| Compound | Space group | System | Method | Electron work function [eV] |
|---|---|---|---|---|
| CaBe2Ge2-type LaNi2As2(112) surface | - | treated as non-magnetic | r2SCAN meta-GGA | 3.9 |
| HfCoGa(30-32) surface | P-62m | - | r2SCAN meta-GGA | 4.2 |
| SrCu9Si2(210) surface | I4_1/amd | - | r2SCAN meta-GGA | 4.0 |
| CaAu6(20-1) surface | C2/c | - | r2SCAN meta-GGA | 4.2 |
| Hf3Co | Cmcm | (010) surface | r2SCAN meta-GGA | 3.9 |
| Cr2AlB2 MAB phase(010) surface | - | - | r2SCAN meta-GGA | 4.0 |
| MoIr5 | Cmmm | (111) surface | r2SCAN meta-GGA | 4.9 |
| PtAg2Se(110) surface | Cmcm | - | RPBE | 4.0 |
| AgV2O6(011) surface | P-1 | - | r2SCAN meta-GGA | 7.5 |
| Tb3Pt2Si3 | Cmcm | (010) surface | r2SCAN meta-GGA | 3.2 |
| Hf3TiN(001) surface | C2/m | - | r2SCAN meta-GGA | 4.0 |
| LaTi2Ir2(103) surface | I4/mmm | - | r2SCAN meta-GGA | 3.3 |
| Lu2NiAg(103) surface | P4/mmm | treated as non-magnetic | r2SCAN meta-GGA | 3.3 |
| Ta2NbRe | Fm-3m | (110) surface | r2SCAN meta-GGA | 4.6 |
| LiZr5Te10(01-1) surface | P-1 | - | r2SCAN+rVV10 | 4.2 |
| PrMg2Ni7Al2(10-14) surface | R-3m | treated as non-magnetic | r2SCAN meta-GGA | 3.9 |